DFT results

At the HSE06 level, GeSeS [I212121] shows a magnetic moment of 0.00 μB per atom.

At the Boltzmann equation in the hybrid HSE06 level, AsPrTe [Pnma, #62] (remark: k-mesh untested) shows a ratio of the best direction's lattice thermal conductivity to the worst's at 300 K by the Boltzmann equation in HSE06 of 2.01, a lattice thermal conductivity in its worst direction at 300 K by the Boltzmann equation in HSE06 of 3.56 W/(m K) and a mean lattice thermal conductivity in HSE06 at 300 K of 5.09 W/(m K).

At the PBEsol level, Hf<sub>4</sub>N<sub>4</sub>Ti [I4/m, #87] shows a bulk modulus of 236 GPa.

According to r2SCAN, Ti2MoCu [Fm-3m] has a magnetic moment of 0.00 μB per atom.

At the r2SCAN+D4 level, SeTeTi [C2/m, #12] shows a width of the hyperbolic range of photon energy of 0.00 eV, a chroma C* of 5, a lightness L* of 64, a redness a* of 5, a yellowness b* of 0.0 and a least plasma energy over polarisations of 0.69 eV.

At the Boltzmann equation in r2SCAN+rVV10 level, AsGePZn [I2<sub>1</sub>2<sub>1</sub>2<sub>1</sub>, #24] shows a share of the lattice thermal conductivity that is tunnelling between modes in r2SCAN with dispersion forces at 300 K of 0.42 %, a ratio of the best direction's lattice thermal conductivity to the worst's at 300 K by the Boltzmann equation in r2SCAN of 1.09, a lattice thermal conductivity in its worst direction at 300 K by the Boltzmann equation in r2SCAN of 22.35 W/(m K), a mean width of the phonons, as a share of their frequency, in r2SCAN with dispersion forces at 300 K of 0.7 % and a mean lattice thermal conductivity at 300 K by the Boltzmann equation in r2SCAN of 23.21 W/(m K).

At the HSE06 level, Bi3AsTe6 [R3m] shows a theoretical least direct gap of 0.50 eV.

According to r2SCAN, chalcopyrite-type GeP<sub>2</sub>Zn(211) has a surface energy of 0.97 J/m².

At the r2SCAN+U level, NiAs2O6 [P-31m] shows a shear modulus of 96 GPa and a Young's modulus of 244 GPa.

At the r2SCAN level, NZr<sub>2</sub>(11-22) [P-31m, #162] shows a work function of 3.09 eV.

At the r2SCAN level, GaLiS<sub>4</sub>Zn<sub>2</sub> [I-42m, #121] shows a lattice thermal conductivity in its best direction at 300 K by the Boltzmann equation in r2SCAN of 16.37 W/(m K).

At the r2SCAN level, ErMnNi4 [F-43m] (remark: 4f levels left out) shows a theoretical band gap of 0.00 eV.

According to r2SCAN, ScAlCO [P63mc] has a density of 3.58 g/cm³, an energy above competing phases of -36 meV/atom and a cohesive energy of 6.45 eV/atom.

According to r2SCAN, Mn<sub>6</sub>ScSi<sub>6</sub> [P6/mmm, #191] has a volume of 13.0 Å³ per atom.

At the PBEsol, with the gap widened to HSE06's level, CdMgSe<sub>2</sub> [P-4m2, #115] shows an electronic permittivity with the gap widened to HSE06's of 5.1 and a static permittivity with the gap widened to HSE06's of 8.1.

According to r2SCAN, Cu<sub>7</sub>Ga<sub>3</sub>Li<sub>2</sub> [I4/mmm, #139] has a volume of 12.2 Å³ per atom.

At the r2SCAN level, Cd<sub>3</sub>MnTe<sub>4</sub>(102) [I-42m, #121] shows an ionization energy of 5.53 eV.

According to HSE06, In<sub>3</sub>S<sub>6</sub>Sc [R3, #146] has a lattice thermal conductivity in its best direction at 300 K by the Boltzmann equation in HSE06 of 2.87 W/(m K).

According to r2SCAN, Ba2InOsO6 [Fm-3m] has a density of 8.03 g/cm³, an energy above competing phases of -49 meV/atom and a cohesive energy of 5.39 eV/atom.

According to strained cells' stresses (r2SCAN+rVV10), Ge<sub>2</sub>SSe [Pmc2<sub>1</sub>, #26] has a longitudinal modulus, as AMSET was given it of 59 GPa.

According to r2SCAN, GaIrTi<sub>6</sub> [Pm-3, #200] has a Fermi velocity of 2.57 10⁵ m/s, a plasma frequency along a of 2.55 eV, a plasma frequency along b of 2.55 eV and a plasma frequency along c of 2.55 eV.

At the r2SCAN+rVV10 level, SeTe<sub>4</sub>Zn<sub>5</sub> [Imm2, #44] shows a magnetic moment of 0.00 μB per atom.

According to r2SCAN+rVV10, MnCuGa [P63/mmc] has a density of 7.68 g/cm³, an energy above competing phases of 1 meV/atom, a cohesive energy of 3.74 eV/atom and a states at Fermi level of 0.28 per eV per atom.

At the GW (G0W0@r2SCAN) level, LaO<sub>4</sub>Y [Cm, #8] (start: r²SCAN) shows a theoretical band gap of 6.15 eV.

According to r2SCAN, C<sub>2</sub>CrSc [P6<sub>3</sub>/mmc, #194] has a magnetic moment of 0.00 μB per atom.

At the r2SCAN level, C<sub>3</sub>Zr<sub>4</sub>(100) [C2/m, #12] shows a surface energy of 1.43 J/m².

At the r2SCAN level, Gd<sub>2</sub>IrRh(111) [Fm-3m, #225] shows a surface energy of 1.42 J/m².

At the isotropic Eliashberg theory in r2SCAN level, rocksalt SeY [Fm-3m, #225] shows a superconducting temperature by isotropic Eliashberg theory in r2SCAN, with any correction for spin-orbit coupling of 6.2 K.

According to HSE06, CuCd2GaS4 [I-4] (temperature: 300) has a lattice thermal conductivity in its best direction at 300 K by the Boltzmann equation in HSE06 of 6.72 W/(m K), a mean lattice thermal conductivity with one isotope of each element at 300 K by the Boltzmann equation in HSE06 of 6.65 W/(m K), a share of the heat-carrying phonons' scattering that is by four-phonon collisions at 300 K by the Boltzmann equation in HSE06 of 18.3 %, a free path beyond which half of the heat is carried at 300 K by the Boltzmann equation in HSE06 of 145.5 nm, a lattice thermal conductivity along a at 300 K by the Boltzmann equation in HSE06 of 6.72 W/(m K) and a lattice thermal conductivity along b at 300 K by the Boltzmann equation in HSE06 of 6.72 W/(m K).

At the r2SCAN level, Hf4Fe2In5 [P2/m] shows a bulk modulus of 99 GPa.

According to r2SCAN, AlCa<sub>2</sub>Cu<sub>3</sub>Ge<sub>4</sub> [C222, #21] has a magnetic moment of 0.00 μB per atom.

According to HSE06, Mg<sub>2</sub>O<sub>8</sub>Sn<sub>3</sub> [P6<sub>3</sub>mc, #186] (temperature: 300) has a lattice thermal conductivity in its best direction at 300 K by the Boltzmann equation in HSE06 of 13.70 W/(m K), a mean lattice thermal conductivity with one isotope of each element at 300 K by the Boltzmann equation in HSE06 of 11.74 W/(m K), a share of the heat-carrying phonons' scattering that is by four-phonon collisions at 300 K by the Boltzmann equation in HSE06 of 2.9 %, a free path beyond which half of the heat is carried at 300 K by the Boltzmann equation in HSE06 of 99.9 nm, a lattice thermal conductivity along a at 300 K by the Boltzmann equation in HSE06 of 13.70 W/(m K) and a lattice thermal conductivity along b at 300 K by the Boltzmann equation in HSE06 of 13.70 W/(m K).